We ran PBEsol on orthorhombic Bi₂Se₃ (Pnma, orthorhombic) ((001) plane strained biaxially by -0.75%) and found that its strain energy is 0.644 meV atom⁻¹ and its half-trace of the in-plane stress tensor (compression negative) is -0.484 GPa.
We ran rev-vdW-DF2 on PbBi₂S₄ (R3̄m, rhombohedral) ((0001) plane strained biaxially by -1%) and found that its strain energy is 1.583 meV atom⁻¹ and its half-trace of the in-plane stress tensor (compression negative) is -0.933 GPa.
When Pb₃Ge₂Sn (I4̄m2, tetragonal) ((001) plane strained biaxially by -0.75%) is calculated with PET-MAD-S 1.6 (machine-learned potential), the strain energy is 0.682 meV atom⁻¹ and the half-trace of the in-plane stress tensor (compression negative) is -0.428 GPa.
We ran vdW-DF-cx on W₃S₂Se₂Te₂ (P3m1, trigonal) (ε_biax = -3% in the (0001) plane, all other strains zero) and found that its strain energy is 30.51 meV atom⁻¹ and its half-trace of the in-plane stress tensor (compression negative) is -8.020 GPa.
We ran LDA on AgF₂H (R3̄m, rhombohedral) (ε_biax = +2% in the (0001) plane, all other strains zero) and found that its strain energy is 3.666 meV atom⁻¹ and its half-trace of the in-plane stress tensor (compression negative) is 2.112 GPa.
We ran MACE-MPA-0+D3(BJ) (machine-learned potential) on CsGdO₂ (P6₃/mmc, hexagonal) ((0001) plane strained biaxially by +1.5%) and found that its strain energy is 4.980 meV atom⁻¹ and its half-trace of the in-plane stress tensor (compression negative) is 2.756 GPa.
We ran PBEsol on CaTiIrAl (P4/nmm) (-1.5% biaxial strain in the (110) plane, other dimensions held) and found that its strain energy is 6.716 meV atom⁻¹ and its half-trace of the in-plane stress tensor (compression negative) is -4.068 GPa.
When cubic TiS2 (Fd-3m) (-1% biaxial strain in the (110) plane) is calculated with PET-OMAD-S+D3(BJ) (machine-learned potential), the strain energy is 1.329 meV atom⁻¹ and the half-trace of the in-plane stress tensor (compression negative) is -1.261 GPa.